DFT results

formula  symmetry  functional  bulk modulus K [GPa]  measured
intermetallic Hf6InPb  P4/mmm  r2SCAN  112  -
zirconium rhodium arsenide (ZrRhAs)  Pnma  r2SCAN  189  -
Ba2TbO3I  P4/nmm  r2SCAN+rVV10  45  -
Ca3C6ICl5  R3m  r2SCAN+rVV10  43  -
KCdBi  P4/nmm  r2SCAN+rVV10  24  -
CoZn2Ga2  Pn-3m  r2SCAN  102  -
orthorhombic ZnSiN2  Pna21  r2SCAN  214  -
nitratine (NaNO3)  R-3c  r2SCAN  33  bulk modulus = 25.8 GPa (298 K)
Mo2C  Pnnm  PBE  293  Mo2C (phase not stated): bulk modulus = 307 GPa
Ti5W3B4N4  Amm2  r2SCAN  303  -
YCd2  P4/nmm  r2SCAN  63  -
Pr3Pt3Bi4  I-43d  r2SCAN  80  -
Lu3PdPt2Sn3  P-62m  r2SCAN  118  -
La2SiB7  Pmc21  r2SCAN  159  -
intermetallic Sm3Ni5Zn  P-3m1  PBE  101  -
h-TiAl2  -  PBE  109  -